Y₂Sc₂Ge₂N (space group I4/mmm, No. 139), neutral Y on the Sc site, supercell size: 35 atoms | HSE | density of states within about 0.4 eV of the Fermi level: 0.503 states/eV per atom
Y₃AgGa₁₂ (space group P4/mmm, No. 123), neutral vacancy on the Y sublattice (site 1 of 2), supercell size: 32 atoms | TM | density of states within about 0.4 eV of the Fermi level: 0.383 states/eV per atom